Computed values

formula  symmetry  functional  result  expt.
Cs4OsO4 (cesium osmium oxide)  I4/m, tetragonal  r²SCAN  average Bader volume of Cs 34.1 Å³; average Bader volume of Os 22.3 Å³; average Bader volume of O 15.9 Å³  -
tungstia  P21/c, monoclinic  r²SCAN shifted to the HSE06 gap  n (λ = 589 nm, E nearly ⊥ ab) 2.29; RI at 589 nm (along b) 2.40; n(589 nm) at 5° from the a axis 2.48  WO3 (amorphous): refractive index = 2.19 (film, at 550 nm, sputtered without substrate bias, low packing density)